Simulation summary

compound & symmetry & functional & result \\
\hline
FeVSe$_4$ & Cm & r2SCAN+rVV10 & exfoliation energy 21.9 meV Å⁻²; energy cost per atom of exfoliating a layer 71 meV/atom; monolayer density of states at the Fermi level 0.18 per eV per atom; monolayer band overlap 0.56 eV; vacuum potential jump across the isolated layer 0.02 eV \\
Sr2NiSi & R3m & r2SCAN+rVV10 & exfoliation energy 47.6 meV Å⁻²; energy cost per atom of exfoliating a layer 174 meV/atom; monolayer work function 2.99 eV; layer thickness between outermost atomic planes 3.90 Å; layer strain upon isolation from the bulk 2.0 % \\
RhSbSe$_4$ & C2/m & r2SCAN+rVV10 & exfoliation energy 20.4 meV Å⁻²; energy cost per atom of exfoliating a layer 82 meV/atom; monolayer E$_{vac}$ − E$_{VBM}$ 5.85 eV \\
NiRhSe$_4$ & P2/m & r2SCAN+rVV10 & exfoliation energy 40.9 meV Å⁻²; energy cost per atom of exfoliating a layer 154 meV/atom; monolayer density of states at the Fermi level 0.57 per eV per atom; monolayer work function 5.60 eV; layer thickness between outermost atomic planes 2.77 Å \\
Cr$_3$TeBr$_7$ & P3m1 & r2SCAN+U+rVV10 & exfoliation energy 14.2 meV Å⁻²; energy cost per atom of exfoliating a layer 61 meV/atom; vacuum potential jump across the isolated layer 0.09 eV \\
InTeSe & P2$_1$/c & r2SCAN+rVV10 & exfoliation energy 19.9 meV Å⁻²; energy cost per atom of exfoliating a layer 78 meV/atom; monolayer E$_{vac}$ − E$_{VBM}$ 5.52 eV \\
UO$_2$(OH)$_2$ (uranyl hydroxide) & Cmce & r2SCAN+rVV10 & exfoliation energy 48.9 meV Å⁻²; energy cost per atom of exfoliating a layer 100 meV/atom; monolayer E$_{vac}$ − E$_{VBM}$ 7.13 eV; electron affinity of the monolayer 4.80 eV \\
GaSiPS & P3m1 & r2SCAN+rVV10 & exfoliation energy 15.2 meV Å⁻²; energy cost per atom of exfoliating a layer 42 meV/atom; exfoliation energy E$_{exf}$ referenced to a more stable stacking sequence 16.3 meV Å⁻²; vacuum potential jump across the isolated layer 0.29 eV \\